Calculated properties

The neutral point defect $\mathrm{P_{Ga}}$ (site 2 of 3) in trigonal Ga$_3$In$_3$P$_5$As (P3m1) (36-atom cell) was studied in DFT (PBEsol) (remark: doubtful), where its M$_{tot}$ per cell equals 0.123 Bohr magnetons and its largest local magnetic moment (spin contribution) equals 0.015 Bohr magnetons. The point defect $\mathrm{Ni_{Co}}$ (site 3 of 3) in trigonal PdCo$_3$Fe$_2$ (P3m1) (8.33% Ni) was studied in DFT (PBEsol), where its M$_{tot}$ per cell equals 39.53 Bohr magnetons and its largest local magnetic moment (spin contribution) equals 2.591 Bohr magnetons. The point defect $\mathrm{Sn_{Bi}}$ in a sheet of Bi$_2$MgTe$_4$ (1 in 8) was studied in hybrid DFT (HSE06) (remark: doubtful), where its M$_{tot}$ per cell equals 0.500 Bohr magnetons and its largest local magnetic moment (spin contribution) equals 0.091 Bohr magnetons. Within r2SCAN+rVV10, Pb substituting for Na in NaSrBO3 (P21/c) (1 in 8) is found to have a M$_{tot}$ per cell of 1 Bohr magnetons and a largest local magnetic moment (spin contribution) of 0.153 Bohr magnetons. The point defect $\mathrm{Zn_{Si}}$ in tetragonal GaFe$_2$Si (P4/mmm) (1 in 8) was studied in HISS (remark: doubtful), where its M$_{tot}$ per cell equals 18.76 Bohr magnetons. The point defect $\mathrm{Ga_{Pd}}$ in orthorhombic PdBaCl$_4$ (Pbcn) (1 in 4) was studied in DFT (PBEsol), where its M$_{tot}$ per cell equals 1 Bohr magnetons and its largest local magnetic moment (spin contribution) equals 0.466 Bohr magnetons. Within r2SCAN+rVV10, Zn substituting for Al in AgAlGeO4 (I-4) (1 in 5) is found to have a M$_{tot}$ per cell of 1 Bohr magnetons and a largest local magnetic moment (spin contribution) of 0.116 Bohr magnetons. Within r2SCAN+D3(BJ), the point defect $\mathrm{Ti_{Al}}$ (next to 1 Cl) in monoclinic Al$_2$Te$_2$ClI (Cm) (1 in 12) is found to have a M$_{tot}$ per cell of 1 Bohr magnetons and a largest local magnetic moment (spin contribution) of 0.836 Bohr magnetons.